Calculated properties

silica [P2] by r2SCAN+rVV10 -> E_form -3.02 eV atom⁻¹; vs experimental value: SiO2 (phase not stated): formation enthalpy = -911 kJ/mol (298 K, crystalline)
Fe₄Sb₄Ti₃V [I-42m] by r²SCAN -> E_form -0.30 eV atom⁻¹
Na2NiTi6N9 [C2/m] by r²SCAN -> E_form -1.41 eV atom⁻¹
O₅Pd₃Sn [Cmmm], spin-restricted by r2SCAN+rVV10 -> E_form -0.99 eV atom⁻¹
Sr3La2As4 [P21/c] by r²SCAN -> E_form -1.53 eV atom⁻¹
InPtS₄ [P2₁/m] by r2SCAN+rVV10 -> E_form -0.52 eV atom⁻¹
O₇Ta₂V [C2] by r2SCAN+U+rVV10 -> E_form -2.90 eV atom⁻¹
spinel cobalt chromite by r2SCAN+U -> E_form -2.13 eV atom⁻¹; vs experimental value: formation enthalpy = -1432.2 kJ/mol (spinel, 298 K)
Cu₂O₆RuZr [Ibca] by r2SCAN+U -> E_form -1.69 eV atom⁻¹
O₂₀SrTi₁₁ [P-1] by r2SCAN+U -> E_form -3.26 eV atom⁻¹
Ba₂CuN₃Zr [Pnma] by r²SCAN -> E_form -0.93 eV atom⁻¹
BiPtO4 [P1] by r2SCAN+rVV10 -> E_form -0.94 eV atom⁻¹
Ga₈Mn₄Sc [I4/mmm] by r²SCAN -> E_form -0.25 eV atom⁻¹
As₂Mn₂Te₅Zn₆ [I-4m2] by r2SCAN+rVV10 -> E_form -0.46 eV atom⁻¹
AlGaO₃ [R-3], spin-restricted by r2SCAN+U -> E_form -2.77 eV atom⁻¹
Nb₂O₆Se [P2] by r2SCAN+rVV10 -> E_form -2.38 eV atom⁻¹